Computed values

- InGaZnO4 (P2/m), Si on Ga's site next to interstitial O, Ga and Zn ordered in rows, charge 0, spin 1/2, about C1 symmetry: DFT-HSE06 (remark: this charge is never the stable one) net spin on all the Ga atoms 0.00 electrons, net spin on all the In atoms 0.00 electrons, net spin on all the O atoms 1.01 electrons, net spin on all the Si atoms -0.01 electrons, net spin on all the Zn atoms 0.01 electrons
- wurtzite gallium mononitride (P63mc), antisite Ga on the N sublattice (Ga_N), charge +2, spin 1, about C3v symmetry: PBEsol on HSE06 geometries net spin on all the Ga atoms 1.27 electrons, net spin on all the N atoms 0.73 electrons
- beta-gallium sesquioxide (C2/m), complex of substitutional Ge on the Ga site and a Ga-site vacancy (Ge_Ga–V_Ga), charge -1, spin 1/2, on the Ga site with 4 O at a mean 1.84 Å and the Ga site with 4 O at a mean 1.84 Å, about Cs symmetry: DFT-HSE06 (remark: this charge is never the stable one) net spin on all the Ga atoms -0.02 electrons, net spin on all the Ge atoms 0.00 electrons, net spin on all the O atoms 1.02 electrons